Simulation summary

NbCaF7 (P21/m) (temperature: 300 K) was studied in r2SCAN meta-GGA, where its cubic forces at classical thermal displacements percent of harmonic equals 15, its four phonon percent of heat carrying phonons scattering equals 16 and its tunnelling percent of conductivity equals 39.

AgMgP (F-43m) (temperature: 300 K) was studied in r2SCAN meta-GGA, where its cubic forces at classical thermal displacements percent of harmonic equals 26, its four phonon percent of heat carrying phonons scattering equals 28 and its tunnelling percent of conductivity equals 4.

Within r²SCAN+U+rVV10, V2Cs3Br9 (P63/mmc) (temperature: 300 K) is found to have a cubic forces at classical thermal displacements percent of harmonic of 25, a four phonon percent of heat carrying phonons scattering of 12 and a tunnelling percent of conductivity of 27.

β-MgCl2 (P-3m1) (temperature: 300 K) was studied in r²SCAN+rVV10, where its cubic forces at classical thermal displacements percent of harmonic equals 20, its four phonon percent of heat carrying phonons scattering equals 8 and its tunnelling percent of conductivity equals 1.

Within r²SCAN+rVV10, CuK5Sb2 (R-3m) (temperature: 300 K) is found to have a cubic forces at classical thermal displacements percent of harmonic of 29, a four phonon percent of heat carrying phonons scattering of 23 and a tunnelling percent of conductivity of 30.

Within r2SCAN meta-GGA, double perovskite ErBa2SbO6 (temperature: 600 K) is found to have a cubic forces at classical thermal displacements percent of harmonic of 20, a four phonon percent of heat carrying phonons scattering of 27 and a tunnelling percent of conductivity of 16.

Within r²SCAN+rVV10, YSbSe3 (P21/m) (temperature: 600 K) is found to have a cubic forces at classical thermal displacements percent of harmonic of 27, a four phonon percent of heat carrying phonons scattering of 10 and a tunnelling percent of conductivity of 10.

Within r2SCAN meta-GGA, LBO (LiB3O5) (Pna21) (temperature: 300 K) is found to have a cubic forces at classical thermal displacements percent of harmonic of 12, a four phonon percent of heat carrying phonons scattering of 9 and a tunnelling percent of conductivity of 11.

Within r2SCAN meta-GGA, Ru3Co (P-6m2) (temperature: 600 K) is found to have a cubic forces at classical thermal displacements percent of harmonic of 20, a four phonon percent of heat carrying phonons scattering of 24 and a tunnelling percent of conductivity of 3.

LiKS (P4/nmm) (temperature: 300 K) was studied in r2SCAN meta-GGA, where its cubic forces at classical thermal displacements percent of harmonic equals 21, its four phonon percent of heat carrying phonons scattering equals 9 and its tunnelling percent of conductivity equals 4.

Al10V (Fd-3m) (temperature: 300 K) was studied in r2SCAN meta-GGA, where its cubic forces at classical thermal displacements percent of harmonic equals 17, its four phonon percent of heat carrying phonons scattering equals 8 and its tunnelling percent of conductivity equals 30.

Within r2SCAN meta-GGA, ZnPdPt2O6 (Cmmm) (at 600 K) is found to have a cubic forces at classical thermal displacements percent of harmonic of 17, a four phonon percent of heat carrying phonons scattering of 18 and a tunnelling percent of conductivity of 4.